Calculated properties

MgO (space group Fm-3m), Fe on Mg's site, charge 0, spin 2, about C2h symmetry, nucleus: Mg with 6 O at 2.09 to 2.10 Å, 4.22 Å from the atom with the most spin, mean of 2 alike; r2SCAN on HSE06 geometries (remark: the isotropic part lacks core polarization); ²⁵Mg Fermi contact term a_iso: -0.50 MHz; ²⁵Mg axial hyperfine parameter b (A∥ = a + 2b): -0.11 MHz